Simulation summary

formula & system & functional & remark & result \\
\hline
SiO$_{2}$-covered 4H-SiC(1$\bar{1}$00) & C atom (bonded to 1 C at 1.34 Å and 3 Si at 1.96 to 1.99 Å; bonded to the added C; 0.2 Å into the 4H-SiC from the interface) at interstitial C (charge +1; spin moment 1 μB; 1.1 Å into the amorphous SiO2 from the interface) in a stack & PBEsol ΔSCF on HSE06 geometries & atoms' shifts narrowly missed their lab check; one small model of the interface; includes a wider rearrangement of the stack; atoms move off their sites & initial-state component of the C 1s CLS vs. the same atom in the defect-free cell 0.91 eV; core-hole screening contribution to the C 1s shift with respect to the same atom in the absence of the defect 0.21 eV \\
β-Si$_{3}$N$_{4}$(0001) slab terminated by 6.0 NH$_{2}$ and 6.0 NH per square nanometer of surface & C atom (in C5H15N2Si; bonded to 3 H and N; one of 4 alike) of the adsorbed product of the step N-H* + SiMe2(NMe2)2 → N-SiMe(NMe2)2* + CH4, adsorbed at a surface density of 0.67 × 10¹⁴ per cm² & r²SCAN ΔSCF on r²SCAN+rVV10 geometries & not checked against measurements; the product may have lower forms & ΔBE_initial(C 1s) vs. C bonded to 3 H and N in SiMe2(NMe2)2(g) -0.23 eV \\
pristine copper (111) substrate & C atom (in C2H6N; bonded to 3 H and N; one of 2 alike) of the adsorbed product of the step Ta(NMe2)5 → Ta(NMe2)4* + NMe2*, adsorbed at a surface density of 1.14 × 10¹⁴ per cm² & r²SCAN ΔSCF on r²SCAN+rVV10 geometries & not checked against measurements; the product may have lower forms & initial-state part of the C 1s shift (relative to C bonded to 3 H and N in gaseous Ta(NMe2)5, after adding the adsorbate-free surface's work function) 1.69 eV \\
Ge(100)-p(2×2) (clean, buckled dimers) & C atom (bonded to 3 F and C; one of 2 alike) of intact adsorbed hexafluoroacetylacetone (enol), adsorbed at a surface density of 0.78 × 10¹⁴ per cm² & r²SCAN ΔSCF on r²SCAN+rVV10 geometries & not checked against measurements & initial-state part of the C 1s shift (relative to C bonded to 3 F and C in gaseous Hhfac, a mean over 2 such atoms) -0.69 eV \\
hydroxylated hexagonal La2O3(0001), with 10.0 OH per nm² & C atom (bonded to H and 2 O, and to O of the surface) of intact adsorbed HCOOH, coverage 0.83 per nm² & r²SCAN ΔSCF on r²SCAN+rVV10 geometries & not checked against measurements; one of several forms of this termination; the surface is metastable, as it has a lower form; at best metastable, as a reacted form is lower; a bond of the surface opens & ΔE$_{IS}$(C 1s) relative to C bonded to H and 2 O in gaseous HCOOH -0.90 eV \\
α-cristobalite SiO2(101) with 4.9 single silanols per nm² & C atom (in C4H9AlO; bonded to 3 H and Al) of the adsorbed product of the step O-AlMe(OiPr)* + H → O-AlMe(OCMe2)* + H2 (earlier: AlMe2(OiPr) monomer binds at O-H and loses Me as CH4), coverage 0.61 per nm² & r²SCAN ΔSCF on r²SCAN+rVV10 geometries & not checked against measurements; the product may have lower forms & initial-state part of the C 1s shift (relative to C bonded to 3 H and Al in gaseous AlMe2(OiPr)) -0.04 eV \\
pristine ruthenium (0001) substrate & C atom (bonded to 3 H and C; one of 3 alike) of intact adsorbed tBuCOOH, adsorbed at a surface density of 0.99 × 10¹⁴ per cm² & r²SCAN ΔSCF on r²SCAN+rVV10 geometries & not checked against measurements & initial-state part of the C 1s shift (relative to C bonded to 3 H and C in gaseous tBuCOOH, a mean over 3 such atoms, after adding the adsorbate-free surface's work function) 1.01 eV \\